First-principles data

rVV10 gives C₈H₅NiS₅ in P2₁ (at 1.5 GPa) a maximum local spin moment of 0.381 μB.